Calculations on the (110) facet of cubic VNiP in F-43m, cubic (film thickness 9.5 Å) with GGA-PBE (remark: doubtful: it includes the strain energy of another functional's geometry) yield a surface energy σ of 1.47 J/m^2.

Calculations on the (110) facet of tetragonal niobium phosphide in I41md, tetragonal (film thickness 5.9 Å) with PW91 (remark: doubtful: it includes the strain energy of another functional's geometry) yield a surface energy σ of 2.14 J/m^2.

Calculations on the (11-20) facet of δ1-molybdenum mononitride (film thickness 10.0 Å) with PET-OMAD-S (machine-learned potential) yield a surface energy σ of 2.07 J/m^2.

With GGA-PBEsol, we obtain for the (100) facet of monoclinic yttrium niobate in P21, monoclinic (film thickness 15.6 Å) (remark: doubtful: it includes the strain energy of another functional's geometry) a surface energy σ of 1.05 J/m^2.

Calculations on the (110) facet of L10 FeNi in P4/mmm, tetragonal (film thickness 8.7 Å) with PW91 (remark: doubtful: it includes the strain energy of another functional's geometry) yield a surface energy σ of 2.34 J/m^2.

Calculations on the (10-10) facet of rhombohedral ordered Ga0.5Al0.5 in R-3m, rhombohedral (film thickness 8.3 Å) with GGA-PBEsol yield a surface energy σ of 0.76 J/m^2.

With MACE-MPA-0 (machine-learned potential), we obtain for the (001) facet of rock-salt magnesium sulfide in Fm-3m, cubic (film thickness 12.9 Å) a surface energy σ of 0.38 J/m^2.

With GGA-PBEsol, we obtain for the (11-20) surface of Al4N3P in P3m1 (6.5 Å film) a surface energy σ of 1.08 J/m^2.

Calculations on the (110) facet of tetragonal RhCo4 in I4/m, tetragonal (film thickness 7.9 Å) with GGA-PBEsol yield a surface energy σ of 2.90 J/m^2.

Calculations on the (10-10) surface of ScAlN2 in R-3m (4.3 Å film) with GGA-PBE (remark: doubtful: it includes the strain energy of another functional's geometry) yield a surface energy σ of 2.85 J/m^2.

With GGA-PBE, we obtain for the (110) facet of tetragonal ordered Ta0.75Nb0.25C in P4/mmm, tetragonal (film thickness 9.0 Å) a surface energy σ of 1.55 J/m^2.

Calculations on the (11-20) facet of rhombohedral CdMnSSe in R3m, rhombohedral (film thickness 7.6 Å) with GGA-PBEsol (remark: not the ground state) yield a surface energy σ of 0.60 J/m^2.

Calculations on the (001) facet of B1 barium sulfide (film thickness 9.6 Å) with PBE+D3(BJ) yield a surface energy σ of 0.47 J/m^2.

Calculations on the (010) facet of monoclinic TaWN2 in Cm, monoclinic (film thickness 7.6 Å) with PET-OMat-S (machine-learned potential) yield a surface energy σ of 1.25 J/m^2.

With r2SCAN+D3(BJ), we obtain for the (101) surface of theta-Al2Cu in I4/mcm (9.4 Å film) (remark: doubtful: it includes the strain energy of another functional's geometry) a surface energy σ of 1.53 J/m^2.

Calculations on the (001) facet of rock-salt yttrium arsenide (film thickness 11.7 Å) with GGA-PBEsol (remark: doubtful: it includes the strain energy of another functional's geometry) yield a surface energy σ of 0.79 J/m^2.

Calculations on the (001) facet of titanium nitride (film thickness 12.8 Å) with PET-MAD-S 1.6 (machine-learned potential) yield a surface energy σ of 1.31 J/m^2.

With LAK, we obtain for the (010) facet of monoclinic ordered Hf0.5Ti0.5O2 in Pc, monoclinic (film thickness 10.5 Å) (remark: doubtful: it includes the strain energy of another functional's geometry) a surface energy σ of 0.89 J/m^2.

With GGA-PBEsol, we obtain for the (010) facet of monoclinic ordered Cd0.5Zn0.5Se0.75Te0.25 in Cm, monoclinic (film thickness 6.3 Å) a surface energy σ of 0.28 J/m^2.

With GGA-PBE, we obtain for the (110) surface of FeTi2S2Se2 in C2/m (9.7 Å film) (remark: doubtful: it includes the strain energy of another functional's geometry) a surface energy σ of 0.72 J/m^2.

With MEAM (force field), we obtain for the (001) facet of monoclinic Ni2Cu3 in C2/m, monoclinic (film thickness 12.1 Å) a surface energy σ of 1.82 J/m^2.

With PET-OMat-S+D3(BJ) (machine-learned potential), we obtain for the (001) facet of monoclinic Hg2P3Cl in C2/c, monoclinic (film thickness 11.2 Å) a surface energy σ of 0.75 J/m^2.

With DFT-LDA, we obtain for the (11-20) surface of ZnSiN2 in R-3m (8.5 Å film) (remark: doubtful: it includes the strain energy of another functional's geometry) a surface energy σ of 2.76 J/m^2.

With rSCAN, we obtain for the (11-20) facet of trigonal Ga3P2As in P3m1, trigonal (film thickness 7.9 Å) (remark: doubtful: it includes the strain energy of another functional's geometry) a surface energy σ of 0.80 J/m^2.